Simulation summary

At the DFT-HSE06 level, Sn on W's site beside a vacancy of Se in free-standing monolayer 2H-WSe2 shows a highest thermodynamically stable charge state of 1 e and a lowest stable charge state of -2 e.
At the ωB97M-V//ωB97X-D3(BJ) level, the gas-phase dissociative electron attachment e⁻ + GeMeF2 → GeMeF⁻ + F (remark: not checked against measurements) shows a thermochemical threshold at 0 K of 3.21 eV.
According to DD-RSH-CAM, an yttrium substitutional on indium in cubic ordered In₀.₇₅Al₀.₂₅As [P4̄3m, no. 215] (an ordered alloy) has an only thermodynamically stable charge state of 0.00 e.
According to harmonic transition-state theory on rev-vdW-DF2, MoO₂Cl* → MoO₂* + Cl* on Mo(110) (remark: this method missed its lab check on barriers; the saddle is mainly another motion than the bond's breaking) has a log10 k_fwd (s⁻¹) at 200 °C of 10.1, a log10 k_fwd (s⁻¹) at 300 °C of 10.5, a log10 k_fwd (s⁻¹) at 400 °C of 10.8 and a log10 k_b (s⁻¹ per site, unit coverages) at 300 °C of 6.6.
At the r2SCAN ΔSCF on r2SCAN+rVV10 geometries level, a Cl atom (bonded to Al and 2 Ru of the surface) of reacted AlMeCl2 (split into CH3AlCl (on Ru) and Cl (on Al and Ru)) on clean RuAl(110) (coverage 1.00 per nm²) (remark: its lab check passed, but had no case like this; other products may be lower) shows a binding energy of the Cl 2p3/2 photoemission line (zero at the Fermi level, calibrated using one measured line) of 198.86 eV.
At the a collision-limit estimate on r2SCAN-D4//PBE0-D3(BJ) level, the gas-phase reaction SiFCl3 → SiCl3 + F (remark: not checked against measurements) shows an upper bound on log10(k∞/s⁻¹) at 200 °C of -51.2, an upper bound on log10(k∞/s⁻¹) at 300 °C of -39.2 and an upper bound on log10(k∞/s⁻¹) at 400 °C of -30.8.
At the LAK with a full core hole on r2SCAN geometries level, an O atom (neighbours Zn at 2.00 Å (which has 3 O), In at 2.09 Å (5 O), Zn at 2.17 Å (5 O), Zn at 2.19 Å (4 O); 2.9 Å from the defect) at an O vacancy (charge 0; the missing O was bonded to 2 In and 2 Zn; nearest metals In at 1.6 Å, Zn at 1.8 Å, Zn at 2.1 Å, In at 2.3 Å and Ga at 3.7 Å) in amorphous In-Ga-Zn oxide (In:Ga:Zn = 5:1:6) (1 eV broadening, energy scale calibrated to ZnO's measured peak) (remark: such values missed their lab check; a learned potential made the glass) shows a position of the 5th of 5 absorption peaks at the O K edge of 546.3 eV.
At the PBEsol + non-self-consistent spin-orbit coupling on rescaled r2SCAN geometries level, a free-standing (112̄0) nanofilm (thickness 1.13 nm) of hexagonal MoP [P6̄m2, no. 187] (7 atomic layers, 300 K, current along [0001]) (remark: not checked against measurements; functionals differ widely on its moments) shows a Sharvin conductance per width G_Sh/W at a Fermi-level offset of -0.2 eV of 9.30 G₀/nm, a Sharvin conductance per width G_Sh/W at a Fermi-level offset of -0.1 eV of 7.67 G₀/nm, a Sharvin conductance per width G_Sh/W at a Fermi-level offset of +0.1 eV of 8.50 G₀/nm and a Sharvin conductance per width G_Sh/W at a Fermi-level offset of +0.2 eV of 8.94 G₀/nm.
According to B2GP-PLYP-D3(BJ)//ωB97X-D3(BJ), F atom loss on electron ionization of gaseous C₂F₅CH₂OH leaving a rearranged CF₃CFCH₂OH⁺ cation and 2 free electrons (parent molecule: 2,2,3,3,3-pentafluoro-1-propanol) (remark: this method's mean absolute error is over its lab check's limit) has a thermochemical threshold at 0 K of 13.29 eV.
According to DD-r2SCAN, antisite arsenic on the gallium sublattice in zincblende GaAs [F4̄3m, no. 216] (in its lowest form at each charge) has an ε(2+/+) − E_v of 0.40 eV, a pressure dependence of the (+2/+1) level above E_V, d(E_T − E_V)/dP of 10 meV/GPa and a d(E_C − E_T)/dp, +2/+1 level of 104 meV/GPa.
According to a collision-limit estimate on ωB97M-V//PBE0-D3(BJ), the gas-phase reaction SiH2(NH2Me) → SiH2 + MeNH2 (remark: not checked against measurements) has an upper bound on log10(k∞/s⁻¹) at 200 °C of 3.3, an upper bound on log10(k∞/s⁻¹) at 300 °C of 5.8 and an upper bound on log10(k∞/s⁻¹) at 400 °C of 7.5.
At the rev-vdW-DF2 level, the surface reaction CH₃CH(CH₃)NC(CH₃)N* + O* ⟶ CH₃C(CH₃)NC(CH₃)N* + OH* on the Cu(111) slab (remark: this method missed its lab check) shows a barrier height from the separately adsorbed reactants of 0.92 eV.
At the harmonic transition-state theory on RPBE//rev-vdW-DF2 level, CCHCHCHCCCH₂CO* → CH₂CCCHCHCHC* + CO* on Rh(211) shows a log10 k_fwd (s⁻¹) at 200 °C of 12.5, a log10 k_fwd (s⁻¹) at 300 °C of 12.7, a log10 k_fwd (s⁻¹) at 400 °C of 12.8 and a log10 k_b (s⁻¹ per site, unit coverages) at 300 °C of 1.0.
At the r2SCAN ΔSCF on r2SCAN+rVV10 geometries level, a Cl atom (bonded to Ir of the surface) of reacted HCl (split into Cl (on Ir) and H (on Ir)) on Ir(111)-(2×2)-O (θ = 1/4, fcc sites) (coverage 0.98 per nm²) (remark: other products may be lower) shows a binding energy of the Cl 2p3/2 photoemission line (zero at the Fermi level, calibrated using one measured line) of 196.82 eV.
According to DFT-r2SCAN, an O atom (bonded to 2 In and 1 Ga at 1.82 to 2.18 Å) in low-density amorphous InGaZnO₄ (5.24 g/cm³) (defect-free, quenched sample 4) (remark: such values missed their lab check; a learned potential made the glass; the sign means little, as η is near 1) has an oxygen-17 quadrupolar coupling C_Q of 4.94 MHz and an electric-field-gradient (EFG) asymmetry η of 0.93.
According to scalar-relativistic CCSD(T), the cobalt–technetium neutral-atom pair in isolation (lowest electronic state found, spin-unrestricted) (remark: less sure, as one determinant describes the pair poorly; unlike r2SCAN's) has a N_α − N_β at R = 1.5 Å of 0.00.
According to RPBE//rev-vdW-DF2, *Al(Me-amd)I → *Al(Me-amd) + *I on Al₃Sc(111) (Al/Sc termination) (Me-amd: N,N'-dimethylacetamidinate) (remark: this method puts whole depositions too far uphill) has an energy change of the surface reaction, each species adsorbed on its own of 0.11 eV.
At the ωB97M-V//ωB97X-D3(BJ) level, dissociative ionization of gaseous B(CF₃)₃ by electron impact to give B(CF₃)₂ + CF₃⁺ + 2 e⁻ (remark: not checked against measurements) shows a thermochemical threshold at 0 K of 13.36 eV.
According to DFT-r2SCAN, an O atom (bonded to 1 In and 2 Zn at 1.96 to 2.03 Å) in amorphous In-Zn mixed oxide with a molar In-to-Zn ratio of 1:1 (defect-free, quenched sample 1) (remark: such values missed their lab check; a learned potential made the glass; the sign means little, as η is near 1) has an oxygen-17 quadrupolar coupling C_Q of 2.92 MHz and an electric-field-gradient (EFG) asymmetry η of 0.93.
According to LAK with a full core hole on r2SCAN geometries, an O atom (neighbours Ga at 1.83 Å (which has 4 O), In at 2.06 Å (5 O), Zn at 2.19 Å (5 O)) in amorphous In-Ga-Zn oxide (In:Ga:Zn = 1:2:1) (defect-free, quenched sample 2, 1 eV broadening, energy scale calibrated to ZnO's measured peak) (remark: not checked against measurements; a learned potential made the glass) has a cross section at the 1st of 4 maxima in the O K-edge NEXAFS spectrum of 0.91 Mb, an O K-edge XAS intensity at the top of peak 2 of 4 (as a cross section) of 0.80 Mb, an O K-edge absorption cross section at the 3rd of 4 peaks of 0.64 Mb and a photoabsorption cross-section σ at O K-edge peak 4 of 4 of 0.43 Mb.
At the DFT-HSE06 level, Ni_Mo in free-standing monolayer 2H-MoTe₂ (remark: the defect holds the carrier little better than the perfect sheet does; such values missed their lab check) shows an ε(-/2-) − E_v of 1.67 eV, an E_c − ε(-/2-) of -0.10 eV and a charge-state transition energy E(-1/-2) on the absolute vacuum scale of -3.54 eV.
At the r2SCAN + spin-orbit coupling + Boltzmann transport level, α-NbPd₃ (remark: the same calculation in r2SCAN missed its lab check) shows an electrical resistivity due to phonon scattering at 373 K, current along a of 14.4 micro-ohm cm, a c-axis phonon-limited resistivity at 373 K of 25.6 micro-ohm cm and a direction-averaged phonon-limited resistivity at 373 K of 16.8 micro-ohm cm.
According to scalar-relativistic MP2, the hydrogen–chromium neutral-atom pair in isolation (lowest electronic state found, relative to the separate atoms) (remark: not checked against measurements; less sure, as one determinant describes the pair poorly) has an interaction energy at a separation of 0.1 Å of 1840.2 eV and an interaction energy at a separation of 0.125 Å of 1303.0 eV.
According to ωB97X-D3(BJ), gaseous HfCl2Br (name: bromodichlorohafnium) has a zero point energy (ZPE) of 0.077 eV.
At the ωB97M-V without VV10//ωB97X-D3(BJ) level, gaseous InMe(OSiMe3) (name: methyl(trimethylsiloxo)indium) shows a total dipole moment of 2.05 D.
According to harmonic transition-state theory on optB88-vdW//rev-vdW-DF2, the formation of SiI₃* and an adsorbed chlorine atom from SiClI₃* on silicon-terminated C49-type TiSi₂(021) (Miller indices for a < c < b) (remark: the same calculation in rev-vdW-DF2 missed its lab check on barriers; the surface itself rearranges; an adsorbate has partly split; the path may rise further; only an estimate, as no saddle converged; further bonds break past the saddle) has a log10 k_b (s⁻¹ per site, unit coverages) at 300 °C of -2.0.
At the transition-state theory on optB88-vdW//r2SCAN+rVV10 level, the reaction HfCp(OMe)3 → Hf(C5H5)(OMe)2* + OMe* (HfCp(OMe)3 = (cyclopentadienyl)trimethoxohafnium) on bare Co(0001) (0.84 nm² cell, gas at 10 Pa) (remark: r2SCAN+rVV10 missed its lab check on sticking probabilities; crowded by its periodic images) shows a log10 of the first-order rate constant for reaction of the adsorbed species, in s⁻¹, at 250 °C of 8.3.
According to r2SCAN+rVV10 on rev-vdW-DF2 geometries, an ordered monolayer of the alkyne C10H18 (R-C≡CH → RCC* + ½ H2, R = octyl) on unmodified gold (111) (5.49 molecules per nm², 2 per cell) (remark: this kind of calculation missed its lab check; such changes were mostly too negative; without the herringbone reconstruction) has a work function shift ΔΦ on coating of -2.24 eV.
At the transition-state theory on rev-vdW-DF2//r2SCAN+rVV10 level, tricarbonyl(2,3-dimethylbutadiene)ruthenium adsorbed on a full inhibitor layer of bis(dimethylamino)dimethylsilane (bound by SiMe2(NMe2)2 → SiC4H12N* + C2H6N*; 1.1 per nm²) on clean TiN(100) (1.78 nm² cell, gas at 10 Pa) (remark: not checked against measurements; with estimated vibrations) shows a lg θ_eq for molecular adsorption at 250 °C, with no reactions considered of -11.2.
According to optB88-vdW//rev-vdW-DF2, the formation of Ni(Me-amd)* and O* from NiO(Me-amd)* on the (111) surface of nickel (Me-amd: N,N'-dimethylacetamidinate) (remark: the same calculation in rev-vdW-DF2 missed its lab check) has an activation energy (E_a) relative to the adsorbed reactant state of 0.33 eV.
According to harmonic transition-state theory on r2SCAN+rVV10//rev-vdW-DF2, the splitting of molecularly adsorbed H₂ into 2 H adatoms on the Si-terminated IrSi(011) facet (axes ordered b < a < c) (remark: the same calculation in rev-vdW-DF2 missed its lab check on barriers; the saddle is mainly another motion than the bond's breaking) has a log10 k_fwd (s⁻¹) at 200 °C of 6.6, a log10 k_fwd (s⁻¹) at 300 °C of 7.3, a log10 k_fwd (s⁻¹) at 400 °C of 7.8, a log10 k_b (s⁻¹ per site, unit coverages) at 300 °C of 1.6 and a log10 of the reactive sticking probability at 300 °C of -4.3.
According to B2GP-PLYP-D3(BJ)//ωB97X-D3(BJ), the gas-phase dissociative ionization e⁻ + WO(NMe2)2 → W(NMe2)2 + O⁺ + 2 e⁻ (remark: not checked against measurements; a ground state's spin is unsure) has a thermochemical threshold at 0 K of 21.81 eV.